SrCuGaN (P4/nmm) was studied in PET-MAD-S 1.6 (machine-learned potential), where its bulk modulus B equals 82 GPa.

Cr2Co2SiGe (P-3m1) (2/2 superlattice) was studied in PET-OMat-S (machine-learned potential), where its formation energy from the elements equals -0.22 eV/atom.

Pb3NBi (P63/mmc) was studied in WC, where its D(E) averaged from about 0.4 eV below to about 0.4 eV above EF equals 0.333 states/eV per atom.

Within DFT-PBEsol, VRu2Zn (Fm-3m) is found to have an average volume per atom of 13.1 A^3/atom.

ZnHg2SSe2 (Cmc21) was studied in MACE-MPA-0 (machine-learned potential), where its average volume per atom equals 26.9 A^3/atom.

Within DFT-r2SCAN, Fe3AlSi2 (P4/mmm) is found to have a length of lattice vector a of 2.761 Å, a unit-cell edge length c of 8.307 Å, a crystal density of 6.575 g/cm^3, a mean distance to the closest neighbouring atom of 2.362 Å and a mean bond length at the Si site for 8-fold coordination of 2.363 Å.

Pd3Ag2Sb (Cmmm) was studied in vdW-DF2, where its D(E) averaged from about 0.4 eV below to about 0.4 eV above EF equals 0.396 states/eV per atom.

ErIrGe3 (I4mm) was studied in DFT-r2SCAN, where its formation energy from the elements equals -0.64 eV/atom.